Simulation summary

La2Th2CN3 (space group Pmmm) | DFT (r2SCAN) | volume: 18 Å³ per atom